DFT results

At the MACE-MPA-0 (machine-learned potential) level, the (100) facet of Ni3Si (space group I4/mmm, No. 139) (5.2 Å film) shows a specific surface energy of 2.43 J m⁻².

According to PET-OMat-S (machine-learned potential), the (11-20) facet of CoPd2Ni (space group R3m, No. 160) (6.6 Å film) has a specific surface energy of 1.70 J m⁻².

At the r²SCAN+D3(BJ) level, the (100) facet of CaBiO2I (space group I4mm, No. 107) (9.9 Å film) shows a specific surface energy of 0.94 J m⁻².

According to PBEsol, the (100) surface of Y3GeTe2 (space group Immm) (6.3 Å film) has a specific surface energy of 1.18 J m⁻².

According to r2SCAN, the (001) facet of V6W5Mo (space group Immm, No. 71) (19.3 Å film) has a specific surface energy of 3.14 J m⁻².

According to MACE-MPA-0 (machine-learned potential), the (110) facet of rock-salt ZnO (9.1 Å film) has a specific surface energy of 1.37 J m⁻².

According to LDA, the (110) surface of CuSbS2 (space group C2/c) (9.8 Å film) (remark: doubtful: it includes the strain energy of another functional's geometry) has a specific surface energy of 0.22 J m⁻².

According to r2SCAN, the (110) facet of InGaAsSb (space group P222_1, No. 17) (8.6 Å film) has a specific surface energy of 0.47 J m⁻².

According to r2SCAN, the (001) facet of Zr4TiC5 (space group I4/mmm, No. 139) (11.5 Å film) has a specific surface energy of 1.70 J m⁻².

At the GAM level, the (100) facet of Cs2NbSeCl5 (space group I4mm, No. 107) (14.6 Å film) shows a specific surface energy of 0.10 J m⁻².

According to r²SCAN+D3(BJ), the (010) facet of AgIn5 (space group Cmmm, No. 65) (19.6 Å film) has a specific surface energy of 0.50 J m⁻².

At the PBEsol level, the (100) facet of beta-TaNO (9.8 Å film) shows a specific surface energy of 1.41 J m⁻².

At the MS1 level, the (11-20) surface of CsO3Br (space group R3m) (16.1 Å film) (remark: doubtful: it includes the strain energy of another functional's geometry) shows a specific surface energy of 0.15 J m⁻².

At the PET-OMAD-S (machine-learned potential) level, the (11-20) facet of InAl3P3Sb (space group R3m, No. 160) (4.1 Å film) shows a specific surface energy of 0.63 J m⁻².

At the HSEsol level, the (11-20) surface of BaIrAlO6 (space group P312) (10.1 Å film) (remark: doubtful: it includes the strain energy of another functional's geometry) shows a specific surface energy of 0.72 J m⁻².

At the r²SCAN+SOC level, the (101) facet of Y5RuCu4 (space group P4/mmm, No. 123) (10.0 Å film) (remark: doubtful: it includes the strain energy of another functional's geometry) shows a specific surface energy of 1.52 J m⁻².

According to r2SCAN, the (10-10) surface of FeB2 (space group P63/mmc) (4.8 Å film) has a specific surface energy of 2.28 J m⁻².

At the r²SCAN+SOC level, the (001) surface of Pt8Sn (space group I4/mmm) (7.9 Å film) (remark: doubtful: it includes the strain energy of another functional's geometry) shows a specific surface energy of 1.79 J m⁻².

According to r2SCAN, the (010) facet of ZrTi2Nb6 (space group C2/m, No. 12) (9.2 Å film) has a specific surface energy of 1.98 J m⁻².

According to PBEsol, the (110) facet of FePt4 (space group I4/m, No. 87) (13.0 Å film) has a specific surface energy of 2.50 J m⁻².

At the MACE-MPA-0 (machine-learned potential) level, the (001) surface of SrIrIn2 (space group Cmcm) (4.0 Å film) shows a specific surface energy of 0.77 J m⁻².

According to PBEsol, the (010) facet of V4Cr3 (space group Cm, No. 8) (4.3 Å film) has a specific surface energy of 3.40 J m⁻².

At the PET-OMAD-S (machine-learned potential) level, the (100) facet of PtAu3In2 (space group C2/m, No. 12) (12.7 Å film) shows a specific surface energy of 1.02 J m⁻².

According to vdW-DF3-opt2, the (11-20) facet of ScTlGeCl6 (space group P312, No. 149) (13.4 Å film) (remark: doubtful: it includes the strain energy of another functional's geometry) has a specific surface energy of 0.24 J m⁻².

At the PBEsol level, the (001) facet of Sc3Au2Ga4 (space group C2/m, No. 12) (7.3 Å film) shows a specific surface energy of 1.21 J m⁻².

According to LDA, the (100) facet of In6P5As (space group C2, No. 5) (6.3 Å film) (remark: doubtful: it includes the strain energy of another functional's geometry) has a specific surface energy of 0.81 J m⁻².

At the r2SCAN level, the (110) facet of Ca2AgIn (space group Fm-3m, No. 225) (7.9 Å film) shows a specific surface energy of 0.70 J m⁻².

At the r2SCAN level, the (001) surface of Pd4Au (space group Immm) (13.9 Å film) shows a specific surface energy of 1.86 J m⁻².

According to PET-OMat-S (machine-learned potential), the (11-20) surface of Ba2Pd6GaAl (space group R-3) (10.0 Å film) has a specific surface energy of 0.87 J m⁻².

At the r2SCAN level, the (110) facet of ScCoPdAl (space group F-43m, No. 216) (6.5 Å film) (remark: doubtful: it includes the strain energy of another functional's geometry) shows a specific surface energy of 1.70 J m⁻².

At the r2SCAN level, the (010) facet of InAlSe2 (space group P-1, No. 2) (15.1 Å film) shows a specific surface energy of 0.14 J m⁻².

At the PET-OMat-S (machine-learned potential) level, the (100) facet of D022 VAl3 (7.5 Å film) shows a specific surface energy of 1.83 J m⁻².